DFT results

Formula & Space group & Case & Theory & Remark & Theoretical VBM–CBM gap [eV] & experiment \\
\hline
orthorhombic RbDy$_{2}$CuS$_{4}$ & Cmcm & - & HSE & 4f levels left out & 1.90 & - \\
orthorhombic LaWO$_{4}$ & Cmcm & spin-unpolarized & r²SCAN & - & 0.00 & - \\
cubic LiAgTe & F$\bar{4}$3m & - & HSEsol & - & 1.56 & - \\
NaBiSe2 & R-3m & - & DD-r²SCANH with spin-orbit coupling & - & 1.26 & - \\
cubic Mg$_{2}$Cd$_{2}$OF$_{6}$ & Fd$\bar{3}$m & - & HSE & - & 4.44 & - \\
orthorhombic Li$_{2}$GaAlO$_{4}$ & Imma & - & TASK & - & 6.73 & - \\
CuIn5Se4S4 & F-43m & - & r²SCAN+rVV10 & - & 0.43 & CuIn5Se4S4 (phase not stated): band gap = 1.3 eV (film, spray pyrolysis) \\
monoclinic Cd$_{3}$Se$_{2}$S & Cc & - & G0W0 with spin-orbit coupling & - & 1.81 & - \\
BiGa3O6F2 & Cmmm & - & G0W0 with spin-orbit coupling & - & 2.48 & - \\
Ti2SnO6 & P-31m & - & r²SCAN & - & 2.40 & - \\
rhombohedral MnTiN$_{2}$ & R$\bar{3}$m & - & r²SCAN & - & 0.00 & - \\
tetragonal SnS$_{2}$ (tin disulfide) & I$\bar{4}$2d & - & G0W0 with spin-orbit coupling & - & 3.17 & SnS2 (CdI2 type, P-3m1): band gap = 2.21 eV (indirect, optical absorption) \\
tetragonal AcSeF & P4/nmm & - & HSE & - & 2.47 & - \\
monoclinic Cs$_{2}$TiW$_{2}$TeO$_{12}$ & C2/m & - & HSE & - & 3.99 & - \\
triclinic GdNb$_{2}$O$_{6}$ & P$\bar{1}$ & - & HSE & - & 1.42 & - \\
NaAlSnP2 & R3m & - & HSE & - & 1.63 & - \\
hexagonal K$_{2}$Mo$_{6}$Se$_{3}$S$_{3}$ & P$\bar{6}$ & - & HSE & - & 0.00 & - \\
monoclinic AlV$_{3}$O$_{9}$ & C2/c & - & HSE & - & 3.90 & - \\
orthorhombic ScTi$_{2}$N$_{3}$ & Immm & - & HSE & - & 0.00 & - \\
orthorhombic Cd$_{2}$GeAs$_{4}$ & Pnma & - & DD-RSH-CAM with r²SCAN's spin-orbit coupling & - & 0.70 & - \\
NiAl & P213 & no spin & r²SCAN & - & 0.00 & NiAl (CsCl structure, Pm-3m): band gap = 0 eV (metallic, no gap) \\
triclinic Nb$_{10}$O$_{23}$ & P$\bar{1}$ & - & r²SCAN & - & 0.00 & - \\
WMoTe4 & Pmmn & - & HSE & - & 1.23 & - \\
Rb2Y3BO4N2 & R-3m & - & DD-r²SCANH with spin-orbit coupling & - & 5.23 & - \\